Simulation summary

Er$_{2}$O$_{2}$S [P$\bar{3}$m1, trigonal], CB electrons / HSE06 / Seebeck coefficient at 300 K (doping 1e+18 per cm³) -504 μV/K / Seebeck coefficient at 300 K (doping 1e+19 per cm³) -309 μV/K / Seebeck coefficient at 300 K (doping 1e+20 per cm³) -138 μV/K / Seebeck coefficient at 300 K (doping 1e+21 per cm³) -39 μV/K
MoWS$_{4}$ [Cmm2, orthorhombic] / r2SCAN+rVV10 and r2SCAN / hole Frohlich coupling 0.009 / hole polaron binding 0.38 meV / hole polaron mass 0.76 m_e / mean longitudinal polar phonon 42 meV
Ba$_{4}$P$_{2}$S [Fd$\bar{3}$m, cubic], at a temperature of 300 K / r2SCAN+rVV10 / frequency below which heat is carried (50%) 33 cm-1 / frequency below which heat is carried (90%) 87 cm-1
Co$_{2}$VScSb$_{2}$ [Pmn2$_{1}$, orthorhombic] / r2SCAN / highest polar longitudinal frequency 336 cm-1